Calculated properties

[r²SCAN+U] Mn2InTaO6 in R3: K/G = 2.46, v_l = 6.23 km/s, shear wave velocity = 3.20 km/s, Debye-averaged speed of sound = 3.58 km/s, Debye temperature θ_D = 466 K, minimum lattice thermal conductivity = 1.3 W/m-K
[r²SCAN+rVV10] BaSr2F in Fd-3m (remark: metallic, and in good metals electrons carry most of the heat): K/G = 1.73, v_l = 3.41 km/s, shear wave velocity = 1.95 km/s, Debye-averaged speed of sound = 2.17 km/s, Debye temperature θ_D = 181 K, minimum lattice thermal conductivity = 0.32 W/m-K
[DFT-r2SCAN] SrFePdAs2 in I-4m2 (remark: metallic, and in good metals electrons carry most of the heat): K/G = 2.46, v_l = 3.83 km/s, shear wave velocity = 1.97 km/s, Debye-averaged speed of sound = 2.20 km/s, Debye temperature θ_D = 241 K, minimum lattice thermal conductivity = 0.58 W/m-K
[DFT-r2SCAN] FePt3Zn in C2/c (remark: metallic, and in good metals electrons carry most of the heat): K/G = 3.30, v_l = 4.28 km/s, shear wave velocity = 1.99 km/s, Debye-averaged speed of sound = 2.24 km/s, Debye temperature θ_D = 274 K, minimum lattice thermal conductivity = 0.77 W/m-K